{"compound": "monoclinic Na2 Pb3 Te6 U1", "space_group": "C2/m, No. 12", "method": "HSE06", "calculated minimum vertical gap between the valence and conduction bands [eV]": 1.52}
{"compound": "monoclinic Bi₂(SO₄)₃ (dibismuth trisulfate)", "space_group": "C2/c, No. 15", "method": "HSE06", "calculated minimum vertical gap between the valence and conduction bands [eV]": 5.61, "calculated fundamental gap including spin–orbit effects [eV]": 4.50, "calculated lowest direct bandgap including spin-orbit interaction [eV]": 4.58}
{"compound": "monoclinic Ba5 In1 Te6", "space_group": "C2/m, No. 12", "method": "HSE06", "calculated minimum vertical gap between the valence and conduction bands [eV]": 0.54, "calculated fundamental gap including spin–orbit effects [eV]": 0.46}
{"compound": "monoclinic Bi1 Rb2 Sc1 Te4", "space_group": "P2/m, No. 10", "method": "HSE06", "calculated minimum vertical gap between the valence and conduction bands [eV]": 2.16, "calculated fundamental gap including spin–orbit effects [eV]": 1.37, "calculated lowest direct bandgap including spin-orbit interaction [eV]": 1.37}
{"compound": "orthorhombic Ba2 C2 F3 O6 Y1", "space_group": "Pbcn, No. 60", "method": "HSE06", "calculated minimum vertical gap between the valence and conduction bands [eV]": 7.38, "calculated fundamental gap including spin–orbit effects [eV]": 7.36}
{"compound": "orthorhombic La3 O4 Se3 Yb1", "space_group": "Amm2, No. 38", "method": "HSE06", "calculated minimum vertical gap between the valence and conduction bands [eV]": 1.78}
{"compound": "cubic Ge1 Li1 Pt1 Y1", "space_group": "F-43m, No. 216", "method": "HSE06", "calculated minimum vertical gap between the valence and conduction bands [eV]": 1.31, "calculated fundamental gap including spin–orbit effects [eV]": 1.08, "calculated lowest direct bandgap including spin-orbit interaction [eV]": 1.15}
{"compound": "K2Na3TlO4", "space_group": "Pnnm", "method": "HSE06", "calculated minimum vertical gap between the valence and conduction bands [eV]": 2.75, "calculated fundamental gap including spin–orbit effects [eV]": 2.76, "calculated lowest direct bandgap including spin-orbit interaction [eV]": 2.76}
{"compound": "K5NbO5", "space_group": "C2/c", "method": "HSE06", "calculated minimum vertical gap between the valence and conduction bands [eV]": 4.20, "calculated fundamental gap including spin–orbit effects [eV]": 4.18}
{"compound": "Ni2CoSbO6", "space_group": "P1", "method": "HSE06", "calculated minimum vertical gap between the valence and conduction bands [eV]": 2.37, "calculated fundamental gap including spin–orbit effects [eV]": 2.28}
{"compound": "CsCuMnCl5", "space_group": "C2/c", "method": "HSE06", "calculated minimum vertical gap between the valence and conduction bands [eV]": 1.46}
{"compound": "monoclinic Ho1 La2 Na3 Se6", "space_group": "C2/m, No. 12", "method": "HSE06", "remark": "4f levels left out", "calculated minimum vertical gap between the valence and conduction bands [eV]": 3.07}
{"compound": "orthorhombic ScTaO₄ (scandium orthotantalate)", "space_group": "Pnc2, No. 30", "method": "GW (G₀W₀@r2SCAN)", "calculated minimum vertical gap between the valence and conduction bands [eV]": 5.71, "quasiparticle weight at the valence band maximum": 0.76, "quasi-particle pole strength at the conduction band bottom": 0.81, "calculated fundamental gap including spin–orbit effects [eV]": 5.69, "calculated lowest direct bandgap including spin-orbit interaction [eV]": 5.69}
{"compound": "triclinic Lu₂Ge₂O₇ (lutetium digermanate)", "space_group": "P-1, No. 2", "method": "HSE06", "calculated minimum vertical gap between the valence and conduction bands [eV]": 5.55, "calculated fundamental gap including spin–orbit effects [eV]": 5.44}
{"compound": "orthorhombic Ag1 Br4 Cu1 Li2", "space_group": "Pmn2₁, No. 31", "method": "HSE06", "calculated minimum vertical gap between the valence and conduction bands [eV]": 3.34, "calculated fundamental gap including spin–orbit effects [eV]": 3.32}
{"compound": "vacancy-ordered double perovskite dicesium tin hexaiodide", "method": "HSE06", "calculated minimum vertical gap between the valence and conduction bands [eV]": 0.77, "calculated fundamental gap including spin–orbit effects [eV]": 0.63, "calculated lowest direct bandgap including spin-orbit interaction [eV]": 0.63}
{"compound": "hexagonal Ce2 N2 Se1", "space_group": "P6₃/mmc, No. 194", "method": "HSE06", "calculated minimum vertical gap between the valence and conduction bands [eV]": 1.88, "calculated fundamental gap including spin–orbit effects [eV]": 1.85}
{"compound": "triclinic C₁₉H₁₁F₃FeO₄", "space_group": "P-1, No. 2", "method": "r2SCAN+rVV10", "calculated minimum vertical gap between the valence and conduction bands [eV]": 2.67}
{"compound": "tetragonal CsGaI₄ (cesium tetraiodogallate)", "space_group": "I-4, No. 82", "method": "HSE06", "calculated minimum vertical gap between the valence and conduction bands [eV]": 3.95, "calculated fundamental gap including spin–orbit effects [eV]": 3.34, "calculated lowest direct bandgap including spin-orbit interaction [eV]": 3.72}
{"compound": "monoclinic Cl2 Cs2 I4 Re1", "space_group": "C2/m, No. 12", "method": "HSE06", "calculated minimum vertical gap between the valence and conduction bands [eV]": 2.36}
{"compound": "monoclinic K3 Mg2 O6 Pa1", "space_group": "C2/m, No. 12", "method": "HSE06", "calculated minimum vertical gap between the valence and conduction bands [eV]": 5.38, "calculated fundamental gap including spin–orbit effects [eV]": 5.07, "calculated lowest direct bandgap including spin-orbit interaction [eV]": 5.19}
{"compound": "C8H24MnN2Se10Sn4", "space_group": "I-4", "method": "r2SCAN+rVV10", "calculated minimum vertical gap between the valence and conduction bands [eV]": 1.34, "calculated fundamental gap including spin–orbit effects [eV]": 1.34}
{"compound": "rhombohedral O6 Sm3 Tb1", "space_group": "R-3, No. 148", "method": "r²SCAN", "remark": "4f levels left out", "calculated minimum vertical gap between the valence and conduction bands [eV]": 4.45}
{"compound": "monoclinic Na2 Np1 O6 Pa1", "space_group": "P2₁/c, No. 14", "method": "HSE06", "calculated minimum vertical gap between the valence and conduction bands [eV]": 3.11}